First-principles data

Task: estimate the RPBE result for the (0001) facet of trigonal Au2Pd (space group P-3m1, no. 164) (slab: large).
Answer: adsorption energy of O by RPBE 2.79 eV, adsorption energy of OOH by RPBE 4.66 eV and adsorption energy of O less that of OOH by RPBE -1.87 eV

Task: estimate the RPBE result for the (111) surface of L12 ZrIr3 (space group Pm-3m).
Answer: adsorption energy of O by RPBE -0.30 eV, adsorption energy of OH by RPBE -0.64 eV and adsorption energy of O less that of OH by RPBE 0.34 eV

Task: estimate the RPBE result for the (210) facet of orthorhombic GaFe2 (space group Pnma, no. 62).
Answer: adsorption energy of O by RPBE -0.52 eV

Task: estimate the RPBE result for the (100) facet of orthorhombic InPtPdNa2 (space group Imm2, no. 44) (remark: relaxed again to an a axis 6% longer than its try's).
Answer: adsorption energy of O by RPBE 0.82 eV, adsorption energy of CO by RPBE -1.17 eV and adsorption energy of O less that of CO by RPBE 2.00 eV

Task: estimate the RPBE result for the (10-10) facet of hexagonal HgPd3 (space group P6_3/mmc, no. 194).
Answer: adsorption energy of O by RPBE 1.72 eV, adsorption energy of OH by RPBE 1.01 eV and adsorption energy of O less that of OH by RPBE 0.71 eV

Q: What does RPBE give for the (0001) facet of trigonal PdTeS (space group P3m1, no. 156)?
A: The adsorption energy of O by RPBE is 1.45 eV, the adsorption energy of OH by RPBE is 0.96 eV and the adsorption energy of O less that of OH by RPBE is 0.49 eV.

Q: What does RPBE give for the (0001) surface of Li2PtAl2 (space group R-3m)?
A: The adsorption energy of O by RPBE is -1.33 eV.

Task: estimate the RPBE result for the (10-10) facet of hexagonal GaCo3 (space group P6_3/mmc, no. 194).
Answer: adsorption energy of O by RPBE 0.38 eV

Q: What does RPBE give for the (101) surface of L10 FePd (space group P4/mmm) (slab: large)?
A: The adsorption energy of O by RPBE is -0.05 eV.

Q: What does RPBE give for the (010) facet of orthorhombic Cd12Hg2Au6Pd5Rh2 (space group Cmmm, no. 65) (remark: relaxed again to a volume 10% larger than its try's)?
A: The adsorption energy of O by RPBE is 2.63 eV.

Task: estimate the RPBE result for the (0001) facet of trigonal Hg2Hf2N (space group P-3m1, no. 164) (slab: large).
Answer: adsorption energy of O by RPBE 1.81 eV

Q: What does RPBE give for the (100) facet of tetragonal In8Rh8RuNi7Mg8 (space group I-4m2, no. 119)?
A: The adsorption energy of O by RPBE is -0.39 eV, the adsorption energy of N by RPBE is -0.85 eV and the adsorption energy of N less that of O by RPBE is -0.46 eV.